DFT results

- monoclinic InN$_4$Sc$_2$Y (P2/m, #10), +4.5% shear strain between [100] and [010]: DFT-HSE06 calculated electronic band gap 1.79 eV
- hexagonal Co$_6$Ge$_3$Si$_3$Zr (P$\bar{6}$m2, #187), +1.6% uniaxial strain along [1-100], other dimensions held: DFT-r2SCAN calculated electronic band gap 0.00 eV
- monoclinic P$_4$Zn (P2$_1$/c, #14), on the lattice of CdP4: DFT (LDA) calculated electronic band gap 0.23 eV
- orthorhombic P$_2$Se$_5$ (Fdd2, #43): HSE03 calculated electronic band gap 1.04 eV
- Hf5ZrN6 (P-6m2): PW91 calculated electronic band gap 0.00 eV
- 10H-ZnS (P63mc), started as P63mc (form 1): PBE0@PBE calculated electronic band gap 3.92 eV [experiment: ZnS (phase not stated): band gap 3.54 eV (300 K, direct)]
- SnSi7C8 (P3m1), +4.5% shear strain between [11-20] and [0001]: HSE06@PBE calculated electronic band gap 1.51 eV
- monoclinic Br$_3$CsI$_3$RbZr (C2, #5): WC calculated electronic band gap 1.82 eV
- monoclinic Cl$_8$ScTa (P2, #3), +1% biaxial strain in the (001) plane: DFT-HSE06 calculated electronic band gap 3.16 eV
- Na2Mg2CS (P4mm): HSE06@PBE calculated electronic band gap 1.36 eV
- SnGe (P63mc), +1.6% uniaxial strain along [11-20]: DFT-HSE06 (remark: doubtful: the step to a band edge, which was taken from another method's bands, may not hold here) calculated electronic band gap 0.00 eV
- rhombohedral CoFe$_3$ (R$\bar{3}$m, #166), -0.5% uniaxial strain along [11-20]: DFT-PBE calculated electronic band gap 0.00 eV
- Sb$_2$SeTe$_2$, 2D sheet, +4% biaxial strain in its plane: r2SCAN+D4 calculated electronic band gap 0.74 eV
- monoclinic ordered Sc$_{0.5}$In$_{0.5}$N (C2/m, #12): DFT-PBE calculated electronic band gap 1.30 eV
- h-BN, +3% uniaxial strain along [1-100]: rev-vdW-DF2 calculated electronic band gap 3.38 eV [experiment: unstrained BN (hexagonal, P63/mmc): band gap 6.4 eV (approximate)]
- TiRu2Al (P4/mmm), +3% uniaxial strain along [001], other dimensions held: PBE+SOC calculated electronic band gap 0.00 eV
- wurtzite MgO: DFT-r2SCAN calculated electronic band gap 4.22 eV [experiment: MgO (Fm-3m): band gap 7.7 eV (direct, optical)]
- trigonal C$_2$K$_2$Pt (P$\bar{3}$m1, #164), +3% uniaxial strain along [11-20], other dimensions held: DFT-r2SCAN calculated electronic band gap 1.00 eV
- monoclinic ordered Ge$_{0.5}$Si$_{0.5}$O$_2$ (C2, #5): DFT-PBE calculated electronic band gap 4.38 eV
- rhombohedral ordered In$_{0.6}$Ga$_{0.2}$Al$_{0.2}$N (R3m, #160): DFT (LDA) calculated electronic band gap 0.44 eV
- trigonal Cd$_6$SSe$_5$ (P3m1, #156): DFT-PBE calculated electronic band gap 0.56 eV
- trigonal S$_2$Se$_4$Sn$_3$ (P$\bar{3}$m1, #164), P-3m1 order with 33% unlike pairs: TPSS calculated electronic band gap 0.67 eV
- Cs4PF (Pmn21), +3% biaxial strain in the (001) plane: DFT (LDA) calculated electronic band gap 0.00 eV
- trigonal AlN$_6$Sc$_5$ (P31m, #157), on the lattice of In5AlN6: DFT-r2SCAN calculated electronic band gap 3.24 eV